Computed values

1. Sc4SnSe3 (space group Cmmm): DFT (LDA) density of states within about 0.2 eV of the Fermi level 0.479 states/eV per atom
2. Cr (space group Im-3m), -1% biaxial strain in the (001) plane: DFT (r2SCAN) density of states within about 0.2 eV of the Fermi level 0.615 states/eV per atom, mean Fermi velocity 5.723 10⁵ m/s, energy relative to the unstrained cell 4.189 meV/atom, mean in-plane stress, positive in tension -6.233 GPa
3. fluorite-type In2Au, biaxial ε∥ = +3%, (110) plane: TM density of states within about 0.2 eV of the Fermi level 0.351 states/eV per atom, mean Fermi velocity 11.21 10⁵ m/s, energy relative to the unstrained cell 11.58 meV/atom, mean in-plane stress, positive in tension 2.742 GPa
4. Ni2MgSrSi2 (space group P-3m1): TPSS density of states within about 0.2 eV of the Fermi level 0.455 states/eV per atom
5. hexagonal FeGe (space group P6/mmm): DFT (PBEsol) density of states within about 0.2 eV of the Fermi level 0.772 states/eV per atom, spin polarisation near the Fermi level -56.06 %, shear modulus (Hill average) 81.88 GPa, Young's modulus (Hill average) 211.6 GPa, elastic constant C11 304.4 GPa, elastic constant C12 154.6 GPa
6. ScNb2Mg2 (space group I4/mmm), constrained to the Mg2Hf2Sc lattice: DFT (r2SCAN) density of states within about 0.2 eV of the Fermi level 0.711 states/eV per atom, shear modulus (Hill average) 30.57 GPa, Young's modulus (Hill average) 76.65 GPa, elastic constant C11 112.6 GPa, elastic constant C12 8.43 GPa, elastic constant C13 44.52 GPa
7. InRh2Pu2 (space group P4/mbm), +2.4% strain along [100], no Poisson relaxation: DFT (PBEsol) density of states within about 0.2 eV of the Fermi level 2.785 states/eV per atom, spin polarisation near the Fermi level 83.22 %, largest spin moment on one atom 4.599 μB, energy relative to the unstrained cell 5.306 meV/atom, uniaxial stress, positive in tension 3.339 GPa
8. CdNi4Y (space group F-43m), biaxial ε∥ = +0.5%, (001) plane: DFT (PBEsol) density of states within about 0.2 eV of the Fermi level 0.754 states/eV per atom, energy relative to the unstrained cell 0.422 meV/atom, mean in-plane stress, positive in tension 1.135 GPa